{"formula": "uncovered (111) face of nickel", "case": "surface Ni atom (bonded to 9 Ni, and to Cl of the adsorbate; level with the adsorbate-free surface's top heavy atom; one of 7 alike) beside the adsorbed product of the step MoCl5 → MoCl4* + Cl*, adsorbed at an areal density of 1.20/nm²", "xc": "r²SCAN ΔSCF on r²SCAN+rVV10 geometries", "remark": "its lab check passed, but had no case like this; the product may have lower forms; about the mean of a spin-split line", "binding energy offset of the nickel 2p3/2 photoemission peak from the substrate's own peak [eV]": -0.39, "initial-state contribution to the Ni 2p3/2 core-level shift relative to the substrate peak [eV]": -0.31, "core-hole screening contribution to the Ni 2p3/2 BE shift relative to the substrate signal [eV]": -0.08}
{"formula": "clean (110)-oriented RuAl surface", "case": "Ni atom (bonded to 4 C, and to 2 Al and 2 Ru of the surface) of intact adsorbed NiCp2, adsorbed at an areal density of 1.00/nm²", "xc": "PBEsol ΔSCF on r²SCAN+rVV10 geometries", "remark": "not checked against measurements; partly dissociated, with a bond stretched by over 18%; less sure for a transition metal in a compound", "EB(Ni 2p3/2) + Φ(adsorbate-free surface) − EB(Ni 2p3/2 of Ni bonded to 4 C in gas-phase Ni(CO)4) [eV]": -4.49}
{"formula": "bare (010) surface of NiSi (space group Pnma, b < a and b < c)", "case": "surface Ni atom (bonded to 6 Si, and to Co of the adsorbate; 1.4 Å below the adsorbate-free surface's top heavy atom) beside intact adsorbed CoCp(CO)2, adsorbed at an areal density of 0.89/nm²", "xc": "PBEsol ΔSCF on r²SCAN+rVV10 geometries", "remark": "its lab check passed, but had no case like this; the thin slab distorts; the surface is metastable, as it has a lower form; partly dissociated, with a bond stretched by over 18%", "binding energy offset of the nickel 2p3/2 photoemission peak from the substrate's own peak [eV]": -0.31}